Computed values

Q: What does r²SCAN+U give for pyr-iron trifluoride?
A: The net magnetization is 0.00 Bohr magnetons per atom.

Q: What does r²SCAN+U give for CrVO3 (P21/m)?
A: The net magnetization is 0.00 Bohr magnetons per atom.